DFT results

| compound | case | theory | remark | result |
|---|---|---|---|---|
| tetragonal (P4mm) BaTiO3(001) sandwiched between RuO2-terminated SrRuO3(001) electrodes under short-circuit conditions | 21 cation planes thick, ending in BaO, cubic perovskite SrRuO3 strained to fit the film, abrupt single-domain model, planes counted from the interface that the polarization points away from | r2SCAN+rVV10 | not checked against measurements | mean cation Bader charge in cation plane 19 1.56 e; mean cation Bader charge in cation plane 20 2.28 e; mean cation Bader charge in cation plane 21 1.56 e |
| polar tetragonal (P4mm) PbTiO3(001) slab between the (001) faces of two short-circuited platinum electrodes | 25 cation planes thick, ending in PbO, fcc Pt strained to fit the film, abrupt single-domain model, planes counted from the interface that the polarization points away from | r2SCAN+rVV10 | not checked against measurements | mean cation Bader charge in cation plane 19 1.43 e; mean cation Bader charge in cation plane 20 2.29 e; mean cation Bader charge in cation plane 21 1.43 e; mean cation Bader charge in cation plane 22 2.29 e; mean cation Bader charge in cation plane 23 1.43 e; mean cation Bader charge in cation plane 24 2.29 e |